Computed values

1. Cu-In-Al compound CuInAl (Fmmm): PET-MAD-S 1.6 (machine-learned potential) softest optical mode frequency at q = 0 (negative if unstable) 70.95 cm⁻¹
2. HfZr2S6 (P-3m1), (11-20) surface, 7.0 Å film: LDA conduction band minimum below the vacuum level 4.8 eV
3. Mo1 S5 Te1 W2 (Cm): PBE (remark: doubtful: it includes the strain energy of another functional's geometry) formation energy per atom -0.7 eV per atom
4. TaWO4 (tantalum tungsten oxide) (Cmmm), (100) surface, t_film = 3.5 Å: PBEsol E_vac − E_F 6.1 eV
5. CoPd2NiGe4 (cobalt palladium nickel germanide) (Pm): LDA lattice constant a 5.503 Å, lattice constant b 3.397 Å, cell length c 5.998 Å, lattice angle β of the conventional cell 90.15 °
6. As1 Cd2 Cl1 (11-20) (P3m1), t_film = 6.6 Å: HSE06 valence band maximum below the vacuum level 5.6 eV
7. Au3Bi (Pmmn), (100) surface, 6.8 Å film: MACE-MPA-0 (machine-learned potential) γ_surf 0.6 J/m²
8. ordered InP0.4As0.6 (R3m): PBE lattice constant a 4.311 Å, cell length c 52.80 Å, ρ 5.046 g/cm³, avg. NN distance r_NN 2.620 Å, shortest interatomic contact 2.586 Å